DFT (PBEsol) run on tetragonal TlAlSb₂ (space group P4̄m2, no. 115) finished: bulk modulus = 44 GPa
DFT (PBEsol) run on L12 Pt₃Pb (space group Pm3̄m, no. 221), constrained to the Pt₃Sn lattice finished: density of states at the Fermi level = 0.291 states/eV per atom, mean Fermi velocity = 3.086 10⁵ m/s, shear modulus (Hill average) = 67.92 GPa, Young's modulus (Hill average) = 187.6 GPa, elastic constant C11 = 330.7 GPa, elastic constant C12 = 228.8 GPa